Calculated properties

PBEsol + Boltzmann transport gives D022 Ga3Hf (No. 139) (remark: the same calculation in r2SCAN missed its lab check) a phonon-limited resistivity at 295 K (along a) of 10.8 μΩ cm, a phonon-limited resistivity at 295 K (along c) of 11.9 μΩ cm and a phonon-limited resistivity at 295 K (averaged over directions) of 11.2 μΩ cm. PBEsol + Boltzmann transport with electron-phonon scattering gives CrB-type VB (No. 63) (unit cell chosen so that c < a < b) (remark: the same calculation in r2SCAN missed its lab check) a phonon-limited resistivity at 295 K (along a) of 11.7 μΩ cm, a phonon-limited resistivity at 295 K (along b) of 7.74 μΩ cm, a phonon-limited resistivity at 295 K (along c) of 7.91 μΩ cm, a phonon-limited resistivity at 295 K (from the conductivity's mean over directions) of 8.80 μΩ cm and an electron mean free path at 295 K, as ρλ over the phonon-limited resistivity of 14.5 nm. r2SCAN+SOC + Boltzmann transport gives SnP (I4mm) (remark: the same calculation in r2SCAN missed its lab check) a phonon-limited resistivity at 295 K (along a) of 6.04 μΩ cm, a phonon-limited resistivity at 295 K (along c) of 47.5 μΩ cm and a phonon-limited resistivity at 295 K (averaged over directions) of 8.52 μΩ cm. r2SCAN + Boltzmann transport predicts that Pd2MgCa2 (No. 71) (remark: this method missed its lab check) has a phonon-limited resistivity at 295 K (along a) of 6.04 μΩ cm, a phonon-limited resistivity at 295 K (along b) of 7.13 μΩ cm, a phonon-limited resistivity at 295 K (along c) of 8.78 μΩ cm and a phonon-limited resistivity at 295 K (averaged over directions) of 7.15 μΩ cm. r2SCAN + Boltzmann transport with electron-phonon scattering gives CrB-type NbB (Cmcm) (axes c < a < b) (remark: this method missed its lab check) a phonon-limited resistivity at 295 K (along a) of 12.4 μΩ cm, a phonon-limited resistivity at 295 K (along b) of 8.71 μΩ cm, a phonon-limited resistivity at 295 K (along c) of 8.17 μΩ cm, a phonon-limited resistivity at 295 K (from the conductivity's mean over directions) of 9.44 μΩ cm and an electron mean free path at 295 K, as ρλ over the phonon-limited resistivity of 15.2 nm. RPBE + Boltzmann transport gives FeSi-type AlPt (remark: the same calculation in r2SCAN missed its lab check) a phonon-limited resistivity at 295 K of 24.9 μΩ cm, a phonon-limited resistivity at 373 K of 31.3 μΩ cm and a phonon-limited resistivity at 673 K of 54.2 μΩ cm. r2SCAN+SOC + Boltzmann transport gives SrNi3Ge2 (P63/mmc) (remark: the same calculation in r2SCAN missed its lab check) a phonon-limited resistivity at 295 K (along a) of 8.57 μΩ cm, a phonon-limited resistivity at 295 K (along c) of 226 μΩ cm and a phonon-limited resistivity at 295 K (averaged over directions) of 12.6 μΩ cm. RPBE + Boltzmann transport gives CuBe2 (Fd-3m) (remark: the same calculation in r2SCAN missed its lab check) a phonon-limited resistivity at 295 K of 5.46 μΩ cm, a phonon-limited resistivity at 373 K of 7.60 μΩ cm and a phonon-limited resistivity at 673 K of 15.6 μΩ cm. r2SCAN + Boltzmann transport with electron-phonon scattering predicts that SrBi3 (Pm-3m) (remark: this method missed its lab check; without dispersion, so weakly bound layers or chains may lie too far apart) has a phonon-limited resistivity at 295 K of 39.7 μΩ cm and an electron mean free path at 295 K, as ρλ over the phonon-limited resistivity of 3.27 nm. r2SCAN + Boltzmann transport predicts that NaTl-type ZnLi (remark: this method missed its lab check) has a phonon-limited resistivity at 295 K of 7.27 μΩ cm, a phonon-limited resistivity at 373 K of 9.46 μΩ cm and a phonon-limited resistivity at 673 K of 17.7 μΩ cm. r2SCAN + Boltzmann transport with electron-phonon scattering predicts that Ga (No. 64) (lattice constants a < c < b) (remark: may not be converged) has a phonon-limited resistivity at 295 K (along a) of 7.21 μΩ cm, a phonon-limited resistivity at 295 K (along b) of 50.9 μΩ cm, a phonon-limited resistivity at 295 K (along c) of 17.0 μΩ cm, a phonon-limited resistivity at 295 K (from the conductivity's mean over directions) of 13.8 μΩ cm and an electron mean free path at 295 K, as ρλ over the phonon-limited resistivity of 13.4 nm. RPBE + Boltzmann transport with electron-phonon scattering predicts that beta-brass (ZnCu) (remark: the same calculation in r2SCAN missed its lab check) has a phonon-limited resistivity at 295 K of 4.98 μΩ cm and an electron mean free path at 295 K, as ρλ over the phonon-limited resistivity of 14.9 nm. RPBE + Boltzmann transport gives NiSc (No. 221) (remark: the same calculation in r2SCAN missed its lab check) a phonon-limited resistivity at 295 K of 8.42 μΩ cm, a phonon-limited resistivity at 373 K of 10.8 μΩ cm and a phonon-limited resistivity at 673 K of 19.7 μΩ cm. PBEsol + Boltzmann transport with electron-phonon scattering predicts that CdTi2 (No. 139) (remark: the same calculation in r2SCAN missed its lab check) has a phonon-limited resistivity at 295 K (along a) of 35.3 μΩ cm, a phonon-limited resistivity at 295 K (along c) of 36.7 μΩ cm, a phonon-limited resistivity at 295 K (from the conductivity's mean over directions) of 35.8 μΩ cm and an electron mean free path at 295 K, as ρλ over the phonon-limited resistivity of 4.82 nm. PBEsol + Boltzmann transport predicts that alpha′-InAg3 (No. 221) (remark: the same calculation in r2SCAN missed its lab check) has a phonon-limited resistivity at 295 K of 5.06 μΩ cm, a phonon-limited resistivity at 373 K of 6.44 μΩ cm and a phonon-limited resistivity at 673 K of 11.7 μΩ cm. r2SCAN + Boltzmann transport gives PtAg3 (Pm-3m) (remark: this method missed its lab check) a phonon-limited resistivity at 295 K of 2.57 μΩ cm, a phonon-limited resistivity at 373 K of 3.25 μΩ cm and a phonon-limited resistivity at 673 K of 5.72 μΩ cm.